According to HSE06 hybrid DFT, Ba12Sr4Ca7BeMo8O48 (Cm) has a mean atomic volume of 14.4 Å³/atom.
According to r2SCAN meta-GGA, the (10-1) facet of Mg16Sb8N23F (P1) (remark: may be polar) has a surface energy σ of 1.46 J/m^2.
According to r2SCAN meta-GGA, KCr15S24 (P2) has a crystallographic density D_x of 3.21 g/cm³, an E_coh per atom of 4.11 eV atom⁻¹ and a N(E_F) of 0.312 per eV per atom.
According to r2SCAN meta-GGA, tetragonal Ru2Ge3 has a crystallographic density D_x of 9.14 g/cm³, an energy above the lowest-energy combination of other phases of 6 meV atom⁻¹ and an E_coh per atom of 5.17 eV atom⁻¹. Experiment gives Ru2Ge3 (orthorhombic, Pbcn) a density of 9.23 g/cm³.
At the r2SCAN+rVV10 level, K2Bi2Ti3O10 (Aea2) (remark: or more) shows an electron effective mass in the heaviest direction of 50 m0 and a largest principal effective mass of holes of 50 m0.
At the r2SCAN meta-GGA level, Mg2Sn3O8 (P-1) shows a net magnetization of 0.00 μB per atom.
According to the study of adsorption in HSE06 (starting from r2SCAN's structures), the (0001) facet of SrZrO3 (R-3) has a ΔE_F* (HSE06) of 1.53 eV.
At the r2SCAN meta-GGA level, UB6O12 (R-3) shows a bulk elastic modulus of 42 GPa.
At the r2SCAN meta-GGA level, Hf3Zr3Mo4N6S8Br3F3 (P3) shows a mean atomic volume of 18.0 Å³/atom.
At the r2SCAN+rVV10 level, Cu2BeGeSe4 (I-4) shows a modulus of rigidity (G) of 37 GPa and an elastic modulus (E) of 94 GPa.
At the HSE06 hybrid DFT level, MgZn4S5 (P3m1) shows a calculated direct gap E_g^dir of 3.15 eV.
According to r2SCAN+rVV10, Be7Al2P2S4Cl6 (C222) has a bulk elastic modulus of 37 GPa.
According to DFT (PBEsol), ScZr2Cu2 (I4/mmm) has a formation energy per atom of -0.17 eV atom⁻¹.
According to r2SCAN meta-GGA, L12 Ni3Ge (Pm-3m) has a calculated bandgap energy of 0.00 eV.
According to r2SCAN+rVV10, the (11-20) facet of Lu3Pd4 (R-3) has a surface energy σ of 1.65 J/m^2.
At the r2SCAN meta-GGA level, Rb2CaO2 (Pbcn) shows a crystallographic density D_x of 3.64 g/cm³, an energy above the lowest-energy combination of other phases of 55 meV atom⁻¹ and an E_coh per atom of 3.72 eV atom⁻¹.